Calculated properties

| crystal | system | functional | remark | initial-state adsorption energy ΔE_ads (negative if energetically favourable) [eV] |
|---|---|---|---|---|
| α-cristobalite SiO₂(101) with a single-silanol density of 4.9 nm⁻² | reaction In-O-H* + SiH3(NiPr2) → In-O-SiH3* + HNiPr2 (next cycle's ligand exchange; following O-H* + InMe3 → O-InMe2* + CH4 and then O-InMe2* + H2O → O-InMe(OH)* + CH4 and then O-InMe(OH)* + H2O → O-In(OH)2* + CH4; the grafted In is bonded to one O and one OH of the surface), slab area 1.63 nm² per cell | r2SCAN+rVV10 | not checked against measurements; the starting surface has a lower form | -0.61 |